First-principles data

At the optB88-vdW//r2SCAN+rVV10 level, the reaction O-[C4H12NSi]* + Ta(NMe2)5 → O-Ta(NMe2)4* + [C4H12NSi]NMe2 (Ta(NMe2)5 = pentakis(dimethylamido)tantalum) at a full inhibitor layer of bis(dimethylamino)dimethylsilane (bound by SiMe2(NMe2)2 + H* → SiC4H12N* + C2H7N; 0.7 per nm²) on amorphous SiO$_{2}$ with a methylated surface, used as a model of SiOCH, having 2.8 Si-CH$_{3}$ and 1.4 OH per square nanometer (1.45 nm² supercell) (remark: not checked against measurements; one patch of a glass that a learned potential made; the slab may have a lower form) shows a ΔE$_{rxn}$ (separated reactants → adsorbed products) of -0.74 eV and a reaction energy between isolated reactants and isolated products of -0.41 eV.

At the optB88-vdW//rev-vdW-DF2 level, the reaction CH3OH* + Cl* → CH3O* + HCl* on Mo(110) (remark: not checked against measurements) shows a reaction energy relative to isolated adsorbed species, without coadsorbate interactions of 0.88 eV.